Simulation summary

We ran DFT (r2SCAN) on In2GaAlN4 (Pm) (remark: doubtful: it includes the strain energy of another functional's geometry) and found that its mixing energy relative to Ga<sub>3</sub>AlN<sub>4</sub> and In<sub>3</sub>AlN<sub>4</sub> in the Pm structure is -1.671 meV/atom.